Simulation summary

HSE run on CaLa2Au6 [P6/mmm] finished: density of states within about 0.4 eV of the Fermi level = 0.518 states/eV per atom
r2SCAN+D3(BJ) run on rhombohedral InGa4Al2As7 [R3m, No. 160], Al_As⁰ (site 1 of 7), 42-atom supercell, referenced to the pure elements (remark: doubtful: it includes the strain energy of another functional's geometry) finished: defect formation energy = 2.68 eV
DFT-LDA run on UFeAs2 [P4/nmm], (100) surface, 3.9 Å film (remark: doubtful) finished: surface energy = 1.36 J/m2
MACE-MPA-0 (machine-learned potential) run on hexagonal Sc3RhAl3Si2 [P-62m, No. 189], Zn_Al, 1 out of 9 finished: substitution energy = 0.45 eV
r²SCAN run on trigonal LaAlWO6 [P312, No. 149], Ti_La, 1 out of 6 finished: substitution energy = 4.21 eV
HISS run on tetragonal SrCaIr2Si2 [P4mm, No. 99], Co_Ir, 1 out of 8 finished: density of states within about 0.4 eV of the Fermi level = 0.361 states/eV per atom
HISS run on orthorhombic LaPdIn4 [Cmcm, No. 63] finished: computed band gap = 0.00 eV
MACE-MPA-0 (machine-learned potential) run on UPdGa [P31m], neutral Ga vacancy, 27-atom cell, from the pure elements finished: defect formation energy = 2.02 eV
HSE run on tetragonal CaAu4Al8Si [P4mm, No. 99], V_Au⁰ (site 3 of 4), supercell of 28 atoms finished: density of states within about 0.4 eV of the Fermi level = 0.242 states/eV per atom
r2SCAN+rVV10 run on rhombohedral Sn2HfSiO6 [R3, No. 146], atomically thin sheet, N = 2 layers finished: cleavage energy = 0.27 J/m2
r²SCAN run on trigonal Ni6BSi2 [P31m, No. 157], Ge_Si, 1 out of 6 finished: lattice constant a = 6.069 Å, lattice constant c = 2.853 Å, mean distance from the doped site to its 9 nearest neighbours = 2.393 Å, change in volume per atom = 1.066 %
GGA-PBEsol run on rhombohedral Ti3Cr2C2N3 [R-3m, No. 166] finished: density of states within about 0.4 eV of the Fermi level = 0.571 states/eV per atom, spin polarisation near the Fermi level = 33.60 %, largest spin moment on one atom = 1.502 μB